{"formula": "PbHfO3", "sg": "R3c", "xc": "r²SCAN, of the electrons alone, at long wavelengths", "index of refraction (n)": 2.329, "double refraction": 0.037}
{"formula": "rhombohedral Sr2BC3O5N3", "sg": "R3", "xc": "HSE06, of the electrons alone, at long wavelengths", "index of refraction (n)": 1.675, "double refraction": 0.242}
{"formula": "orthorhombic Ga4Au3NaS8", "sg": "Pbam", "xc": "r²SCANh, of the electrons alone, at long wavelengths", "index of refraction (n)": 2.323, "double refraction": 0.358}
{"formula": "rhombohedral Ti7ZrHg6Ba2O24", "sg": "R3", "xc": "r²SCANh, of the electrons alone, at long wavelengths", "index of refraction (n)": 2.403, "double refraction": 0.068}
{"formula": "orthorhombic CuLa2SbSe4S", "sg": "Pnma", "xc": "r²SCAN, of the electrons alone, at long wavelengths", "index of refraction (n)": 3.639, "double refraction": 0.323}
{"formula": "triclinic V4RhCr3Ca8O24", "sg": "P-1", "xc": "HSE06, on the structure from r²SCAN+U, of the electrons alone, at long wavelengths", "index of refraction (n)": 2.543, "double refraction": 0.021}
{"formula": "monoclinic TiCu2Gd2Sm2O10", "sg": "P2_1/c", "xc": "HSE06, on the structure from r²SCAN+U, of the electrons alone, at long wavelengths", "index of refraction (n)": 2.179, "double refraction": 0.131}
{"formula": "monoclinic Nb3BiO9", "sg": "Pc", "xc": "HSE06, of the electrons alone, at long wavelengths", "index of refraction (n)": 2.264, "double refraction": 0.100}
{"formula": "monoclinic TiNiNa2O4", "sg": "P2/c", "xc": "HSE06, on the structure from r²SCAN+U, of the electrons alone, at long wavelengths", "index of refraction (n)": 1.961, "double refraction": 0.338}
{"formula": "orthorhombic Ti2Bi2O7", "sg": "Ima2", "xc": "r²SCANh, of the electrons alone, at long wavelengths", "index of refraction (n)": 2.423, "double refraction": 0.041}
{"formula": "Pb2InPaS6", "sg": "P21/c", "xc": "PBEsol, of the electrons alone, at long wavelengths", "index of refraction (n)": 3.224, "double refraction": 0.098}
{"formula": "monoclinic Sn4Ti9O26", "sg": "C2/m", "xc": "B3LYP, of the electrons alone, at long wavelengths", "index of refraction (n)": 2.166, "double refraction": 0.428}
{"formula": "monoclinic TlEr2W2O12As", "sg": "C2/c", "xc": "PBE0, of the electrons alone, at long wavelengths", "index of refraction (n)": 1.667, "double refraction": 0.011}
{"formula": "RbGdTi2O6", "sg": "Cmc21", "xc": "HSE06, on the structure from r²SCAN, of the electrons alone, at long wavelengths", "index of refraction (n)": 2.175, "double refraction": 0.134}
{"formula": "monoclinic HfScBiBaS6", "sg": "Pc", "xc": "HSEsol, of the electrons alone, at long wavelengths", "index of refraction (n)": 2.867, "double refraction": 0.105}
{"formula": "triclinic Ti5Zr3Bi8O28", "sg": "P1", "xc": "r²SCANh, of the electrons alone, at long wavelengths", "index of refraction (n)": 2.331, "double refraction": 0.038}
{"formula": "BSF", "sg": "P63mc", "xc": "HSE06+D3, of the electrons alone, at long wavelengths", "index of refraction (n)": 1.943, "double refraction": 0.533}
{"formula": "orthorhombic Be4Ba3Si4B4O21", "sg": "Pmn2_1", "xc": "r²SCAN, of the electrons alone, at long wavelengths", "index of refraction (n)": 1.721, "double refraction": 0.011}
{"formula": "rhombohedral Sn3Ca2O8", "sg": "R-3m", "xc": "r²SCAN, of the electrons alone, at long wavelengths", "index of refraction (n)": 1.851, "double refraction": 0.122}
{"formula": "MnTi2O6", "sg": "Pnnm", "xc": "HSE06, on the structure from r²SCAN, of the electrons alone, at long wavelengths", "index of refraction (n)": 2.591, "double refraction": 0.249}
{"formula": "monoclinic MoVCuO6", "sg": "C2", "xc": "PBEsol+U, of the electrons alone, at long wavelengths", "index of refraction (n)": 3.234, "double refraction": 0.812}
{"formula": "orthorhombic TiMnGeO5", "sg": "Pnma", "xc": "HSE06, on the structure from r²SCAN+U, of the electrons alone, at long wavelengths", "index of refraction (n)": 1.958, "double refraction": 0.099}
{"formula": "triclinic WTi5O13", "sg": "P-1", "xc": "HSE06, of the electrons alone, at long wavelengths", "index of refraction (n)": 2.378, "double refraction": 0.103}
{"formula": "Rb3ReO5", "sg": "P-1", "xc": "r²SCAN, of the electrons alone, at long wavelengths", "index of refraction (n)": 1.625, "double refraction": 0.058}